Calculated properties

CdAg2Br2I2 (P1); PET-OMat-S (machine-learned potential); incompressibility: 11 GPa
MgK2GeS4 (I-42m); GGA-PBEsol; incompressibility: 28 GPa
Nb3Rh (Pm-3n); PET-OMat-S (machine-learned potential); incompressibility: 200 GPa
Al2Cu3Nb (P6_3/mmc); GGA-PBEsol; incompressibility: 153 GPa
LuBaTe2H (P4/mmm); r²SCAN; incompressibility: 44 GPa
ScRb2SbTe4 (P2/m); SevenNet-0 (machine-learned potential); incompressibility: 27 GPa
AuCd6 (R-3), on the lattice of Cd6Cu; r²SCAN; incompressibility: 67 GPa
Mo3Co4 (I4/mmm); EAM (force field) (remark: doubtful: it relaxed to a cell whose proportions differ from the given one's by over 8%); incompressibility: 167 GPa
Mo8Ti (I4/mmm); EAM (force field); incompressibility: 239 GPa
Ru2PdNiSiGe3 (P1), P1 order with 50% unlike pairs; PET-OMat-S (machine-learned potential); incompressibility: 154 GPa
AlScY2O6 (C2/m); SevenNet-0+D3(BJ) (machine-learned potential); incompressibility: 171 GPa
Ge3STe2 (Cm); r²SCAN; incompressibility: 31 GPa
ordered ZnSe0.125Te0.875 (Pmm2); PET-OMat-S (machine-learned potential); incompressibility: 44 GPa
ordered Cs0.5Rb1.5PF5 (Pmm2); PET-MAD-S 1.6 (machine-learned potential); incompressibility: 22 GPa
ZrMn2Cd3 (P4/mmm); MACE-MPA-0 (machine-learned potential) (remark: doubtful: it relaxed to a cell whose proportions differ from the given one's by over 8%); incompressibility: 79 GPa
Co7V (P-6m2); r²SCAN (remark: doubtful); incompressibility: 213 GPa